First-principles data

1. bare Ru(0001), surface Ru atom (bonded to 9 Ru, and to Si and I of the adsorbate; 0.1 Å above the adsorbate-free surface's top heavy atom) beside reacted SiH2I2 (split into Si (on Ru), 2 × H (on Ru) and 2 × I (on Ru)), coverage 0.99 per nm²: r2SCAN ΔSCF on r2SCAN+rVV10 geometries (remark: its lab check passed, but had no case like this; other products may be lower) core-level Ru 3d5/2 binding energy (from the Fermi level, calibrated to one measured line) 279.69 eV, core-level Ru 3d5/2 binding-energy shift (relative to the substrate's own line) -0.30 eV, initial-state part of the Ru 3d5/2 shift (relative to the substrate's own line) -0.30 eV, final-state (screening) part of the Ru 3d5/2 shift (relative to the substrate's own line) 0.00 eV